Be7SiN6 (Pmn21) was studied in r²SCAN, where its volume equals 7.2 Å³ per atom.
Within r²SCAN, sulvanite copper niobium selenide is found to have a volume of 22.7 Å³ per atom.